Computed values

1. AgAuRh₂ (P2/m), on the lattice of Pt2AuAg: revPBE net magnetization 0.2 μB per atom
2. Ni₁₁PdFe₂Mn₂ (Amm2), +2% biaxial strain in the (100) plane: GGA-PBEsol net magnetization 1.2 μB per atom
3. VHf (Pm3̄m): GGA-PBEsol (remark: not the ground state) net magnetization 0.9 μB per atom
4. NiCr₄Ti₆Hf₃ (P6₃/mmc): GGA-PBE net magnetization 0.0 μB per atom